Computed values

Within HSE06, PtCoO2 (space group R-3m) (-3% uniaxial strain along [1-100]) is found to have a D(E) averaged from about 0.2 eV below to about 0.2 eV above E_F of 0.066 states/eV per atom, a strain-induced change in total energy of 6.034 meV per atom and an applied uniaxial stress (σ > 0 for tension) of -8.025 GPa.
Within AM05, hexagonal Fe-Co compound FeCo7 (space group P-6m2, no. 187) is found to have a D(E) averaged from about 0.2 eV below to about 0.2 eV above E_F of 0.974 states/eV per atom, a spin polarisation near the Fermi level of -55.30 % and a maximum local spin moment of 2.409 Bohr magnetons.